First-principles data

Compound  System  Functional  Remark  Quadrupole interaction constant eQV_zz/h for zirconium-91 [MHz]
monoclinic O2Zr  Sr substituting for Zr adjacent to F substituting for O, charge 0, spin 1/2, on the O site with 3 Zr at a mean 2.09 Å, about C1 symmetry, nucleus: Zr with 7 O at 2.04 to 2.31 Å, 3.94 Å from the atom with the most spin  r2SCAN on HSE06 geometries  this charge is never the stable one; the sign means little, as η is near 1  -22.1